First-principles data

## OH-terminated α-cristobalite SiO₂(101) bearing 4.9 single Si–OH groups per square nanometer, C atom (in C9H24HfN3O3; bonded to H, N, C and O) of the adsorbed product of the step O-Hf(NEtMe)3* + O3 → O-Hf(NEtMe)2(NMeCHMe-OOOH)* (earlier: Hf(NEtMe)4 binds at O-H and loses NEtMe as HNEtMe), adsorbate coverage of 0.61 per nm²
HSE06 ΔSCF on r2SCAN+rVV10 geometries results
remark: not checked against measurements; the product may have lower forms
core-level C 1s binding-energy shift (relative to C bonded to 2 H, N and C in gaseous Hf(NEtMe)4): 1.69 eV